First-principles data

| Formula | Case | Method | Remark | Mean reaction energy (from zero up to this coverage) [eV] | Mean reaction energy (from 1.0 per nm² up to this coverage) [eV] |
|---|---|---|---|---|---|
| initially bare RuAl(110), after adsorbing 4.0 I per nm² | reaction 1/2 I2(g) → I(surface), 1.00 nm² cell | rev-vdW-DF2//r2SCAN+rVV10 | r2SCAN+rVV10 missed its lab check; r2SCAN+rVV10's magnetism here may be an artefact | -2.16 | -2.16 |